{"formula": "Mn4(C2O4)(PO4)2·2H2O", "sg": "P21/c", "xc": "r2SCAN+U+rVV10", "mean Bader charge on manganese atoms [e]": 1.60, "mean Bader charge on hydrogen atoms [e]": 0.64, "mean Bader charge on carbon atoms [e]": 1.75, "mean Bader charge on phosphorus atoms [e]": 3.87, "mean Bader charge on oxygen atoms [e]": -1.44}